At the PBEsol level, tetragonal ZrNbC$_{2}$ (P4/mmm) shows a ΔE$_{f}$ of -0.78 eV per atom. At the rVV10 level, C2HgN2Se2 (P21/c) shows an average volume per atom of 21.5 Å³/atom.